Simulation summary

Compound & Case & Theory & Remark & Result \\
\hline
amorphous SiO2 with a methylated surface, used as a model of SiOCH, having 2.8 Si-CH3 and 1.4 OH per square nanometer & reaction O-H* + Ru(C6H6)(chd) → O-Ru(C6H6)(chd·H)* (Ru(C6H6)(chd) = (benzene)(1,3-cyclohexadiene)ruthenium) at a full inhibitor layer of acetic acid (bound by AcOH + OH* → C2H3O2* + H2O; 0.7 per nm²), 1.45 nm² cell & optB88-vdW//r2SCAN+rVV10 & not checked against measurements; a spectator ligand has slipped on or left its metal; from a constrained structure, not a true saddle; one patch of a glass that a learned potential made; the slab may have a lower form & transition-state energy (relative to the separated reactants) 1.13 eV; activation barrier (from the adsorbed state) 1.92 eV; shift of the transition-state energy by the inhibitor (inhibited less uninhibited surface, each at its best site) 1.16 eV \\
bare Ru(0001) surface & reaction Hf(MeCp)2Me(OMe) → Hf(MeCp)2(OMe)* + Me* (Hf(MeCp)2Me(OMe) = methoxo(methyl)bis(methylcyclopentadienyl)hafnium) at a full inhibitor layer of butanethiol (bound by BuSH → C4H9S* + ½ H2; 5.7 per nm²), 1.57 nm² cell & optB88-vdW//r2SCAN+rVV10 & not checked against measurements; a surface atom is drawn up, over an unknown barrier; from a constrained structure, not a true saddle; the inhibitors move aside, over an unknown barrier & transition-state energy (relative to the separated reactants) 5.63 eV; activation barrier (from the adsorbed state) 6.46 eV; shift of the transition-state energy by the inhibitor (inhibited less uninhibited surface, each at its best site) 6.94 eV \\
a-Si3N4 with 4.3 NH2/nm² and 4.3 NH/nm² & reaction Ru(dmbd)(CO)3 → RuC9H10O3(NH2)* (in which the surface's Si-N bond parts, with what it took from the surface in brackets; Ru(dmbd)(CO)3 = tricarbonyl(2,3-dimethylbutadiene)ruthenium) at a full inhibitor layer of acetylacetone (enol) (bound by Hacac + NH2* → C5H7O2* + NH3; 3.4 per nm²), 1.16 nm² cell & HSE06-D3(BJ)//r2SCAN+rVV10 & not checked against measurements; from a constrained structure, not a true saddle; its edge-sharing tetrahedra may be unusually reactive; one patch of a glass that a learned potential made; other bonds change too; the slab has a lower form & transition-state energy (relative to the separated reactants) 3.62 eV; activation barrier (from the adsorbed state) 4.23 eV; shift of the transition-state energy by the inhibitor (inhibited less uninhibited surface, each at its best site) 2.71 eV \\
amorphous Al2O3 with 7.2 OH per nm² & reaction [C2H5O]* + MoO2Cl2 → Cl* + [C2H5O]MoO2Cl at a full inhibitor layer of ethanol (bound by EtOH + OH* → C2H5O* + H2O; 5.4 per nm²), 1.11 nm² cell & ωB97M-V//r2SCAN+rVV10 & not checked against measurements; an unconfirmed saddle; one patch of a glass that a learned potential made; the slab has a lower form & transition-state energy (relative to the separated reactants) -0.47 eV; activation barrier (from the adsorbed state) 0.52 eV \\
a-HfO2 (6.7 OH/nm²) & reaction O-H* + Hf(NEtMe)4 → O-Hf(NEtMe)3* + HNEtMe (Hf(NEtMe)4 = tetrakis(ethylmethylamido)hafnium) at a full inhibitor layer of acetic acid (bound by AcOH + OH* → C2H3O2* + H2O; 6.7 per nm²), less one molecule per cell,, 1.19 nm² cell & rev-vdW-DF2//r2SCAN+rVV10 & not checked against measurements; a surface atom is drawn up, over an unknown barrier; from a constrained structure, not a true saddle; one patch of a glass that a learned potential made; the true top may be higher & transition-state energy (relative to the separated reactants) 0.28 eV; shift of the transition-state energy by the inhibitor (inhibited less uninhibited surface, each at its best site) 2.04 eV \\
bare W(110) & reaction Ru(tmm)(CO)3 → C7H5O3Ru* + H* (by C-H scission; Ru(tmm)(CO)3 = tricarbonyl(trimethylenemethane)ruthenium) at a full inhibitor layer of butanal (bound by butanal → C4H7O* + ½ H2; 4.0 per nm²), less one molecule per cell,, 1.48 nm² cell & r2SCAN+rVV10 & not checked against measurements; the inhibitors move aside, over an unknown barrier; the top may be a constrained point on the way into the layer & transition-state energy (relative to the separated reactants) 0.37 eV; shift of the transition-state energy by the inhibitor (inhibited less uninhibited surface, each at its best site) 6.15 eV \\
bare Cu(111) surface & reaction [C6H3N3]H* + RuO4 → [C6H3N3]ORuO2(OH)* at a full inhibitor layer of benzotriazole (bound by benzotriazole → C6H4N3* + ½ H2; 4.7 per nm²), 1.48 nm² cell & optB88-vdW//r2SCAN+rVV10 & not checked against measurements; from a constrained structure, not a true saddle & transition-state energy (relative to the separated reactants) 0.12 eV \\
clean TiN(100) surface & reaction [C4H10O3P]* + Mo(PhEt)2 → [C4H10O3P]Mo(PhEt)* + PhEt (Mo(PhEt)2 = bis(ethylbenzene)molybdenum) at a full inhibitor layer of butylphosphonic acid (bound by BuPO3H2 → PC4H10O3* + ½ H2; 5.6 per nm²), less one molecule per cell,, 1.78 nm² cell & optB88-vdW//r2SCAN+rVV10 & not checked against measurements; from a constrained structure, not a true saddle; its electronic state is in doubt & transition-state energy (relative to the separated reactants) 4.72 eV; activation barrier (from the adsorbed state) 5.50 eV \\
disordered RuO2 layer on Ru(0001), with 3.8 OH per nm² (a model of ruthenium's native oxide) & reaction O-H* + WF6 → O-WF5* + HF, 1.57 nm² cell & r2SCAN+rVV10 & this method missed its lab check on barriers; a lower path may exist; one patch of a glass that a learned potential made & transition-state energy (relative to the separated reactants) -0.23 eV \\